We ran DFT (r2SCAN) on Hf9InSn2 (space group P4/mmm) and found that its ε2 at 3 eV excluding the intraband (Drude) term is 14 and its ε2 at 5 eV excluding the intraband (Drude) term is 8.5.
We ran DFT (r2SCAN) on Cl3H2Rb (space group #15) and found that its energy separation between the two highest valence bands is 0.00 eV.